Simulation summary

HSE06 gives F incorporated on the O sublattice next to La incorporated on the Al sublattice in corundum (aluminum(III) oxide) (charge 0, spin 1/2, about C1 symmetry, nucleus: F with 1 Al at 1.75 Å and 1 La at 2.22 Å, part of the defect, 2.72 Å from the atom with the most spin) (remark: this charge is never the stable one; in a test radical the isotropic part was over 25% off the all-electron value) an isotropic ¹⁹F hyperfine coupling a of 588 MHz and an axial ¹⁹F hyperfine coupling b (A∥ = a + 2b) of 107 MHz.